Simulation summary

Formula, Space group, Case, Method, Remark, Result
Cs3CoGe4, Pmmn, -, PBE, -, maximum local spin moment 0.880 μB
copper indium phosphorus selenide (CuInP₂Se₆), -, "sheet, +2% uniaxial strain along a shortest lattice vector", PBEsol, doubtful, reciprocal of the direction-averaged inverse hole effective mass 0.522 m_e
In₂AlAs₃, I4̄m2, -, PET-OMat-S (machine-learned potential), without LO-TO splitting, highest-frequency Γ mode without LO–TO splitting 332 cm-1
ordered NiGe₀.₅Si₀.₅, Pmc2₁, "+3% biaxial strain in the (001) plane, other dimensions held", PBE+rVV10L, -, average DOS within approximately ±0.2 eV of the Fermi level 0.344 states/eV per atom; E(ε) − E(0) 21.86 meV/atom; ⟨σ∥⟩ (tension positive) 8.602 GPa
Mg₅Hg₂O₇, R3̄m, -, MACE-MPA-0 (machine-learned potential), -, formation energy -2.04 eV/atom
Bi₂Se, P3̄m1, "+1% biaxial strain in the (0001) plane, other dimensions held", r2SCAN+D3(BJ), doubtful, E(ε) − E(0) 2.046 meV/atom
Ga2Al2P3Sb, Pm, -, rSCAN, -, CBM effective mass 0.29 m_e
Cs3RbPt2Cl12, P-4m2, +6.75% shear strain between [001] and [100], r²SCAN, doubtful, CBM effective mass 0.87 m_e